## amorphous Al0.9Lu0.1O1.5/GaN heterojunction
dielectric-dependent PBE0 results
remark: a learned potential made the glass
computed insulator gap: 6.839 eV

## ZnO(0001) contacted by Hf2Cu
r2SCAN with HSE06 band edges results
remark: this method failed its lab check
electron barrier: -0.05 eV
hole barrier: 2.55 eV

## P21/c Pb2O3(10-1) on F-43m CdS(110)
r2SCAN+rVV10 with HSE06 band edges results
valence offset (film less substrate): 0.16 eV
conduction offset (film less substrate): 0.04 eV

## ZnTe(001) contacted by PdIn
r2SCAN with HSE06 band edges results
remark: this method failed a lab check: a barrier's change between two contacts on one III–V crystal; this method failed a lab check: a barrier's change between two nitrides or other such compounds on Si or Ge
electron barrier: 1.27 eV
hole barrier: 0.69 eV

## amorphous Nb0.7Al0.3O2.2 on monolayer WSe2
dielectric-dependent PBE0 results
remark: a learned potential made the glass; this method failed its lab check
computed insulator gap: 5.798 eV

## F-43m CdS(100) on I-42d ZnSnAs2(100), fit 2
r2SCAN+rVV10 results
remark: not checked against measurements
valence offset (film less substrate): -1.01 eV
conduction offset (film less substrate): 0.22 eV

## AlN(10-10) contacted by NbB
r2SCAN results
interface energy: 2.57 J/m²

## MgV2O6(001)/Si(110) heterointerface
r2SCAN+rVV10 with HSE06 band edges results
valence offset (film less substrate): -2.86 eV
conduction offset (film less substrate): 0.01 eV